Simulation summary

Pa2CaSe6 (C2/m)
functional: r²SCAN+rVV10
nearest neighbours (Pa–Se): 2.75 Å
nearest neighbours (Ca–Se): 2.93 Å

AlZnPt2Ca (I-4m2)
functional: r²SCAN
nearest neighbours (Pt–Al): 2.53 Å
nearest neighbours (Pt–Zn): 2.53 Å
nearest neighbours (Ca–Pt): 3.14 Å

TiSrBaSe4 (P21/m)
functional: r²SCAN+rVV10
nearest neighbours (Ti–Se): 2.36 Å
nearest neighbours (Sr–Se): 3.15 Å
nearest neighbours (Ba–Se): 3.26 Å

AlCoFe6 (Cmmm)
functional: r²SCAN
nearest neighbours (Fe–Co): 2.44 Å
nearest neighbours (Fe–Fe): 2.46 Å
nearest neighbours (Fe–Al): 2.52 Å

Ta2Ru5As (Pbam)
functional: r²SCAN
nearest neighbours (Ru–As): 2.51 Å
nearest neighbours (Ta–Ru): 2.66 Å

Co5Sr6O15 (C2)
functional: r²SCAN+U
nearest neighbours (Co–O): 1.83 Å
nearest neighbours (Sr–O): 2.46 Å

Np3Tl2RbO12 (R-3m)
functional: r²SCAN
nearest neighbours (Np–O): 1.82 Å
nearest neighbours (Tl–O): 2.79 Å
nearest neighbours (Rb–O): 3.00 Å

Sn2KRb2Cl7 (C2/m)
functional: r²SCAN+rVV10
nearest neighbours (Sn–Cl): 2.56 Å
nearest neighbours (Rb–Cl): 3.20 Å
nearest neighbours (K–Cl): 3.33 Å

IrTa2Ti2 (I4/mmm)
functional: r²SCAN
nearest neighbours (Ti–Ir): 2.72 Å
nearest neighbours (Ti–Ta): 2.81 Å

CaLa2Rh2 (P4/mbm)
functional: r²SCAN
nearest neighbours (La–Rh): 3.01 Å
nearest neighbours (Ca–Rh): 3.08 Å

GaNi (P6/mmm)
functional: r²SCAN
nearest neighbours (Ni–Ga): 2.44 Å

Fe5O3F7 (C2)
functional: r²SCAN+U
nearest neighbours (Fe–O): 1.83 Å
nearest neighbours (Fe–F): 1.97 Å

Au2AgHf (Fm-3m)
functional: r²SCAN
nearest neighbours (Ag–Au): 2.86 Å
nearest neighbours (Hf–Au): 2.86 Å

Al4PtMg (Cmcm)
functional: r²SCAN
nearest neighbours (Pt–Al): 2.49 Å
nearest neighbours (Al–Al): 2.70 Å
nearest neighbours (Mg–Pt): 2.79 Å

K2Mn3Se4 (Ibam)
functional: r²SCAN+rVV10
nearest neighbours (Mn–Se): 2.51 Å
nearest neighbours (K–Se): 3.43 Å

Ca3P (P21/m)
functional: r²SCAN+rVV10
nearest neighbours (Ca–P): 2.87 Å